[r2SCAN] β-cadmium diphosphide (No. 96): degree of cancellation of the positive thermal expansivity contribution by negative-γ phonon modes at T = 300 K (r2SCAN meta-GGA) = 6 %, r2SCAN full-QHA average linear CTE at 300 K = 6.9 ×10⁻⁶ K⁻¹, maximum directional CTE α_max (r2SCAN, 300 K) = 7.3 ×10⁻⁶ K⁻¹, minimum principal CTE α_min at 300 K (r2SCAN) = 5.8 ×10⁻⁶ K⁻¹, coefficient of linear thermal expansion α along the lowest-expansion axis (300 K, r²SCAN) = 5.8 ×10⁻⁶ K⁻¹
[r2SCAN] Sc2NiIn8 (No. 123): degree of cancellation of the positive thermal expansivity contribution by negative-γ phonon modes at T = 300 K (r2SCAN meta-GGA) = 0.00 %, r2SCAN full-QHA average linear CTE at 300 K = 20.3 ×10⁻⁶ K⁻¹, product of the modulus of elasticity E and the squared mean coefficient of linear thermal expansion at 300 K from r²SCAN = 23.3 J/(m³ K²)
[r2SCAN] Zr8GeSi7 (P-1): degree of cancellation of the positive thermal expansivity contribution by negative-γ phonon modes at T = 300 K (r2SCAN meta-GGA) = 0.00 %, r2SCAN full-QHA average linear CTE at 300 K = 7.9 ×10⁻⁶ K⁻¹